First-principles data

At the r2SCAN level, CsRb3S2 (P-4m2) shows a volume of 40.8 Å³/atom.
At the r2SCAN level, AlFeGe (I4mm, tetragonal) shows a formation energy of -0.04 eV/atom.
According to r2SCAN, Ti3Mg (Pm-3m) (remark: without LO-TO splitting) has a highest zone-center phonon frequency of 306 cm-1.
According to MACE-MPA-0 (machine-learned potential), MnPd4Zr3 (P4/mmm, tetragonal) has a formation energy of -0.57 eV/atom.